DFT results

r2SCAN meta-GGA predicts that a boron atom occupying a nitrogen lattice site in hexagonal ordered Hf2In0.5Ga0.5N in P-6m2, No. 187 (on 1 of 8 sublattice sites) has an average DOS within approximately ±0.4 eV of the Fermi level of 0.315 states/eV per atom.
BEEF-vdW predicts that a germanium atom occupying a gallium lattice site (site 2 of 2) in tetragonal Ti-Au-Ga compound Ti4AuGa3 in P4/mmm, No. 123 (on 1 of 12 sublattice sites) has an average DOS within approximately ±0.4 eV of the Fermi level of 0.801 states/eV per atom.